Formula & Space group & System & Method & Remark & Result \\
\hline
NiAl & Pm$\bar{3}$m & - & PBEsol on rescaled r²SCAN geometries & not checked against measurements & bulk ballistic conductance per unit area along [100] at 300 K 0.995 ×10¹⁵ S/m² \\
Ag & Fm$\bar{3}$m & - & r²SCAN & not checked against measurements & bulk ballistic conductance per unit area along [001] at 300 K 0.856 ×10¹⁵ S/m² \\
MoSi$_2$ & I4/mmm & - & RPBE on rescaled r²SCAN geometries & not checked against measurements & bulk ballistic conductance per unit area along [1$\bar{1}$$\bar{1}$] at 300 K 0.145 ×10¹⁵ S/m² \\
Al$_3$Ti & I4/mmm & TiAl3 prototype, Pearson symbol tI8 & r²SCAN & not checked against measurements & bulk ballistic conductance per unit area along [010] at 300 K 0.551 ×10¹⁵ S/m² \\
NiSi2 & Fm-3m & - & r²SCAN & not checked against measurements & bulk ballistic conductance per unit area along [011] at 300 K 0.551 ×10¹⁵ S/m² \\
Cu & Fm$\bar{3}$m & - & r²SCAN & not checked against measurements & bulk ballistic conductance per unit area along [1$\bar{2}$1] at 300 K 1.13 ×10¹⁵ S/m² \\
W & Im$\bar{3}$m & - & RPBE on rescaled r²SCAN geometries & not checked against measurements & bulk ballistic conductance per unit area along [100] at 300 K 0.901 ×10¹⁵ S/m² \\
RuSi & Pm-3m & - & RPBE on rescaled r²SCAN geometries & not checked against measurements & bulk ballistic conductance per unit area along [110] at 300 K 0.441 ×10¹⁵ S/m² \\
Al3Sc & Pm-3m & - & r²SCAN & not checked against measurements & bulk ballistic conductance per unit area along [110] at 300 K 0.571 ×10¹⁵ S/m² \\
Au & Fm$\bar{3}$m & - & PBEsol on rescaled r²SCAN geometries & not checked against measurements & bulk ballistic conductance per unit area along [10$\bar{1}$] at 300 K 0.918 ×10¹⁵ S/m² \\
TaN & P-6m2 & - & PBEsol on rescaled r²SCAN geometries & not checked against measurements & bulk ballistic conductance per unit area along [1$\bar{1}$00] at 300 K 0.0464 ×10¹⁵ S/m² \\
Rh & Fm$\bar{3}$m & - & PBEsol on rescaled r²SCAN geometries & not checked against measurements & bulk ballistic conductance per unit area along [011] at 300 K 2.33 ×10¹⁵ S/m² \\
NbP & I4$_1$md & - & PBEsol + non-self-consistent spin-orbit coupling on rescaled r²SCAN geometries & not checked against measurements & bulk ballistic conductance per unit area along [110] at 300 K 0.0645 ×10¹⁵ S/m² \\
Ir & Fm$\bar{3}$m & - & PBEsol + non-self-consistent spin-orbit coupling on rescaled r²SCAN geometries & not checked against measurements & bulk ballistic conductance per unit area along [1$\bar{2}$1] at 300 K 1.92 ×10¹⁵ S/m² \\
Mo$_3$Si & Pm$\bar{3}$n & - & PBEsol on rescaled r²SCAN geometries & not checked against measurements & bulk ballistic conductance per unit area along [100] at 300 K 0.810 ×10¹⁵ S/m² \\
Pt & Fm$\bar{3}$m & - & RPBE on rescaled PBEsol geometries & not checked against measurements & bulk ballistic conductance per unit area along [10$\bar{1}$] at 300 K 2.01 ×10¹⁵ S/m² \\
TiN & Fm$\bar{3}$m & - & r²SCAN & not checked against measurements & bulk ballistic conductance per unit area along [111] at 300 K 1.32 ×10¹⁵ S/m² \\
Cu$_3$Al & Pmmn & in the setting with a < b & r²SCAN & not checked against measurements & bulk ballistic conductance per unit area along [001] at 300 K 0.944 ×10¹⁵ S/m² \\
RhSi & Pnma & - & RPBE on rescaled r²SCAN geometries & not checked against measurements & bulk ballistic conductance per unit area along [100] at 300 K 0.116 ×10¹⁵ S/m² \\
TaSi$_2$ & P6$_2$22 & - & PBEsol + non-self-consistent spin-orbit coupling on rescaled r²SCAN geometries & not checked against measurements & bulk ballistic conductance per unit area along [10$\bar{1}$0] at 300 K 0.359 ×10¹⁵ S/m² \\
Pd$_2$Si & P$\bar{6}$2m & - & PBEsol + non-self-consistent spin-orbit coupling on rescaled r²SCAN geometries & not checked against measurements & bulk ballistic conductance per unit area along [2$\bar{1}$$\bar{1}$0] at 300 K 0.350 ×10¹⁵ S/m² \\
Co & Fm$\bar{3}$m & - & GGA-PBEsol & not checked against measurements & bulk ballistic conductance per unit area along [1$\bar{1}$0] at 300 K 1.66 ×10¹⁵ S/m² \\
Mo$_2$N & I4$_1$/amd & - & RPBE on rescaled r²SCAN geometries & not checked against measurements & bulk ballistic conductance per unit area along [010] at 300 K 0.923 ×10¹⁵ S/m² \\
TaP & I4$_1$md & - & PBEsol on rescaled r²SCAN geometries & not checked against measurements & bulk ballistic conductance per unit area along [100] at 300 K 0.0510 ×10¹⁵ S/m² \\